| Crystal | Symmetry | System | Functional | Remark | Result |
|---|---|---|---|---|---|
| MgHg<sub>2</sub>Zn<sub>2</sub>Te<sub>5</sub> | R3m | - | hybrid DFT (HSE06) | - | lattice constant a 4.506 Å; lattice constant c 55.35 Å; density 6.112 g/cm³; mean distance to the nearest neighbour 2.729 Å; shortest distance between two atoms 2.661 Å |
| Hf<sub>3</sub>PtS<sub>8</sub> | - | neutral platinum-on-hafnium antisite (site 1 of 2) in a sheet, supercell of 36 atoms | HISS | - | ionization energy 7.25 eV |
| cobalt digermanide (CoGe<sub>2</sub>) | C2/m | (100) surface plane, 14.4 Å thick | HISS | - | density of states within about 0.2 eV of the Fermi level 0.303 states/eV per atom |
| Cd4Zn4Te3S5 | Cm | - | DFT (r2SCAN) | - | hole mass (harmonic mean over directions) 0.419 m_e |
| Ta<sub>4</sub>W<sub>4</sub>Mo<sub>3</sub> | C2/m | - | DFT (r2SCAN) | - | volume 16.5 Å³ per atom |
| HfNb<sub>3</sub>O<sub>6</sub> | R-3 | arsenic at the oxygen position (3-fold site), sublattice concentration 1/24 | DFT (PBEsol) | doubtful: the moment doesn't fit the electron count, so bands are partly filled on this k-mesh | calculated widest gap near the Fermi level 0.719 eV; calculated gap between filled and empty levels 0.000 eV |
| LiRuO<sub>3</sub> | R-3c | sodium at the lithium position, sublattice concentration 1/8 | DFT (r2SCAN) | doubtful: the cell's symmetry or starting geometry may have kept it from a lower structure | mean distance from the doped site to its 3 nearest neighbours 2.114 Å |
| HgZn<sub>2</sub>Se<sub>3</sub> | Cc | (010) surface plane, 6.2 Å thick | r²SCAN+rVV10 | doubtful: it includes the strain energy of another functional's geometry | surface energy 0.45 J/m² |
| Ca<sub>3</sub>Pd<sub>2</sub>Au | Cmmm | - | DFT (r2SCAN) | - | density of states within about 0.2 eV of the Fermi level 0.291 states/eV per atom |
| Y<sub>2</sub>Ir<sub>3</sub>Zn | R-3m | neutral oxygen in an interstitial position, 24-atom cell, μ<sub>i</sub> = μ<sub>i</sub>(pure element) | hybrid DFT (HSE06) | doubtful: it includes the strain energy of another functional's geometry | formation energy -1.66 eV |
| Ca<sub>2</sub>BiF | P2<sub>1</sub>/c | (100) surface plane, 8.8 Å thick | BEEF-vdW | doubtful: it includes the strain energy of another functional's geometry | surface energy 0.47 J/m² |
| InGaPSb | I2<sub>1</sub>2<sub>1</sub>2<sub>1</sub> | sulfur at the phosphorus position, sublattice concentration 1/8 | SevenNet-l3i5+D3(BJ) (machine-learned potential) | - | substitution energy -0.32 eV |